4H-silicon carbide (P63mc), C self-interstitial paired with C on the Si site, 4H polytype, charge -1, spin 1/2, on the quasi-cubic site of Si, about Cs symmetry, nucleus: C with 3 C at 1.43 to 1.54 Å, part of the defect and with the most spin | DFT-HSE06 | A(¹³C) principal value (smallest in magnitude) 26.8 MHz | ¹³C hyperfine tensor eigenvalue with the second-largest absolute value 28.1 MHz | largest-magnitude principal component of the carbon-13 HFC tensor 208 MHz | part of the ¹³C hyperfine constant a_iso due to core-electron spin polarization -71.7 MHz